{"compound": "amorphous ternary oxide containing indium and gallium in a mole ratio of 1 to 5", "system": "O atom (neighbours Ga at 1.84 Å (which has 4 O), Ga at 1.89 Å (4 O), In at 2.20 Å (5 O); 2.44 Å from the defect) at an O vacancy (charge +2; the missing O was bonded to 3 Ga; nearest metals Ga at 2.1 Å, Ga at 2.6 Å, Ga at 2.7 Å, Ga at 3.1 Å and Ga at 3.4 Å)", "method": "LAK ΔSCF on r2SCAN geometries", "remark": "not checked against measurements; a learned potential made the glass; includes a lasting rearrangement of the glass; without the cell's charged background, about 0.2 eV higher per unit of positive charge", "O 1s XPS binding energy shift vs. the mean over O atoms in the defect-free film [eV]": 0.38}
{"compound": "amorphous mixed oxide of indium, gallium and zinc in the atomic proportions 2:2:1", "system": "hydroxyl's O at interstitial H (charge +1)", "method": "LAK ΔSCF on r2SCAN geometries", "remark": "a learned potential made the glass; without the cell's charged background, about 0.2 eV higher per unit of positive charge; some sites include a lasting rearrangement of the glass", "average O 1s binding energy shift of 32 sites with respect to the O average in the defect-free film [eV]": 1.53, "ΔBE(O 1s) relative to the O mean in the defect-free film (min of 32 sites) [eV]": 0.84, "O 1s chemical shift with respect to the average O 1s binding energy in the defect-free film, highest of 32 sites [eV]": 2.38, "O 1s ⟨ΔEb⟩ over the 3 sites with bonds to 2 Ga (zero at the mean O binding energy of the film without defects) [eV]": 1.69, "O 1s core-level binding energy shift relative to the O average in the defect-free film, averaged over the 3 sites bonded to 1 Ga and 1 Zn [eV]": 1.50, "O 1s core-level binding energy shift relative to the O average in the defect-free film, averaged over the 3 sites bonded to 2 In and 1 Ga [eV]": 2.02}
{"compound": "amorphous HfO2 on amorphous SiO2", "system": "O atom (bonded to 1 Si at 1.61 Å and 1 Hf at 1.94 Å with an angle of 135°; 2.8 Å from the defect's centre; 0.4 Å into the amorphous SiO2 from the interface) at an O vacancy (charge 0; 0.3 Å into the amorphous HfO2 from the interface) in a stack", "method": "HSE06 ΔSCF", "remark": "atoms' shifts narrowly missed their lab check; one small model of the interface; includes this model's interface dipole", "ΔEB(O 1s) referenced to the average line position inside the a-HfO2 layer without the defect [eV]": 0.05}
{"compound": "amorphous mixed oxide of indium, gallium and zinc in the atomic proportions 4:1:1", "system": "O atom (neighbours Ga at 1.86 Å (which has 4 O), Ga at 1.90 Å (4 O), In at 2.19 Å (5 O); 2.61 Å from the defect) at interstitial H (charge -1; as H on metal; nearest metals Zn at 1.7 Å, Ga at 1.7 Å, Zn at 2.3 Å, Zn at 2.7 Å and Ga at 3.1 Å)", "method": "LAK ΔSCF on r2SCAN geometries", "remark": "not checked against measurements; a learned potential made the glass; usually not the lowest form at this charge; without the cell's charged background, about 0.2 eV higher per unit of positive charge", "O 1s XPS binding energy shift vs. the mean over O atoms in the defect-free film [eV]": 0.36}
{"compound": "NiSi(010) (clean surface, Pnma indexing, b = shortest axis)", "system": "O atom (bonded to O, and to Si of the surface; one of 2 alike) of intact adsorbed O2, surface concentration Γ = 0.89 nm⁻²", "method": "PBEsol ΔSCF on r2SCAN+rVV10 geometries", "remark": "not checked against measurements; the thin slab distorts; the surface is metastable, as it has a lower form; at best metastable, as a reacted form is lower", "work-function-corrected O 1s binding energy shift vs. O with 2 bonded H neighbours in H2O vapour (Φ of the adsorbate-free surface added) [eV]": -4.20}
{"compound": "β-gallium(III) oxide", "system": "point defect Li(Ga), charge -2, on the Ga site with 6 O at 1.94 to 2.07 Å, atom: O with 2 Ga at 1.79 to 1.87 Å and 1 Li at 2.03 Å, 2.0 Å from the defect", "method": "r2SCAN ΔSCF", "remark": "such values missed their lab check", "O 1s XPS chemical shift vs. the equivalent site in the defect-free crystal [eV]": -1.63, "O 1s core-level shift with respect to the site-averaged pristine bulk value [eV]": -1.85, "initial-state O 1s binding-energy shift with respect to the corresponding site in the pristine crystal [eV]": -1.67, "final-state term of the O 1s CLS (referenced to the equivalent site in the defect-free bulk) [eV]": 0.04}
{"compound": "nitrided SiO2/4H-SiC(11-20)", "system": "O atom (bonded to 2 Si at 1.62 Å with an angle of 132°; 5.5 Å into the amorphous SiO2 from the interface) in a stack", "method": "r2SCAN ΔSCF on HSE06 geometries", "remark": "atoms' shifts narrowly missed their lab check; one small model of the interface", "EB − ⟨EB⟩ for O 1s (average taken inside the amorphous SiO2) [eV]": 0.04}
{"compound": "Mo(110)/a-Al2O3/Mo(110) (+6.2 O/nm²)", "system": "O atom (bonded to 3 Al at 1.76 to 1.87 Å; 2.7 Å from the defect's centre; 3.7 Å into the amorphous Al2O3 from the electrode's outer plane) at an O vacancy (1.2 Å outside the electrode's outer plane) in a stack", "method": "PBEsol ΔSCF on r2SCAN geometries", "remark": "atoms' shifts narrowly missed their lab check; one small model of the interface; the stack has a lower, rebuilt form; the shift's zero is unsure by a few tenths of an eV", "O 1s binding energy shift with respect to the average in defect-free amorphous Al2O3 at 3–5.5 Å from the metal [eV]": -0.29, "O 1s binding-energy shift excluding final-state screening, referenced to the average 3 to 5.5 Å from the metal in amorphous Al2O3 without the defect [eV]": -0.29, "final-state contribution to the O 1s core-level shift relative to the average line 3 to 5.5 Å from the metal in defect-free amorphous Al2O3 [eV]": 0.00}
{"compound": "SiO2/Si(001) (model 4)", "system": "O atom (bonded to 2 Si at 1.63 to 1.64 Å with an angle of 127°; 7.4 Å into the amorphous SiO2 from the interface) in a stack", "method": "r2SCAN ΔSCF on HSE06 geometries", "remark": "atoms' shifts narrowly missed their lab check; one small model of the interface", "EB − ⟨EB⟩ for O 1s (average taken inside the amorphous SiO2) [eV]": 0.05}
{"compound": "amorphous mixed oxide of indium, gallium and zinc in the atomic proportions 1:1:2", "system": "O atom (neighbours Zn at 1.93 Å (which has 4 O), Zn at 2.01 Å (4 O), Zn at 2.03 Å (4 O), In at 2.11 Å (5 O)), pristine structure from quench run 2", "method": "LAK ΔSCF on r2SCAN geometries", "remark": "not checked against measurements; a learned potential made the glass", "O 1s XPS binding energy shift vs. the mean over O atoms in the defect-free film [eV]": 0.24}
{"compound": "Al2O3 on SiO2 (both amorphous)", "system": "O atom (bonded to 1 Si at 1.60 Å and 1 Al at 1.77 Å with an angle of 131°; 0.5 Å into the amorphous Al2O3 from the interface) in a stack", "method": "r2SCAN ΔSCF on HSE06 geometries", "remark": "atoms' shifts narrowly missed their lab check; one small model of the interface", "EB − ⟨EB⟩ for O 1s (average taken inside the amorphous Al2O3) [eV]": -0.44}
{"compound": "cation-terminated In0.5Ga0.5As(001) capped with Al2O3", "system": "O atom (bonded to 2 Al at 1.73 to 1.83 Å with an angle of 131°; 4.6 Å from the defect's centre; 2.7 Å into the amorphous Al2O3 from the interface) at an As vacancy (charge +3; 1.9 Å into the In0.5Ga0.5As from the interface) in a stack", "method": "HSE06 ΔSCF", "remark": "atoms' shifts narrowly missed their lab check; one small model of the interface; the alloy is an ordered stand-in; includes a wider rearrangement of the stack; a bond of the stack has broken; not converged with the cell's size", "ΔEB(O 1s) referenced to the average line position inside the a-Al2O3 layer without the defect [eV]": -0.72}